First-principles data

Crystal; Case; Method; Remark; Final-state (screening) part of the Zn 2p3/2 shift (relative to the substrate's own line) [eV]
hydroxylated wurtzite ZnO(0001) (5.6 bridging OH/nm²); "surface Zn atom (bonded to 3 O, and to O of the adsorbate; 1.3 Å below the adsorbate-free surface's top heavy atom) beside reacted acetic acid (split into C2H3O2 (on Zn) and H (on O)), surface coverage 0.92 nm⁻²"; r2SCAN ΔSCF on r2SCAN+rVV10 geometries; "the slab has an unscreened polarization field; other products may be lower"; 0.15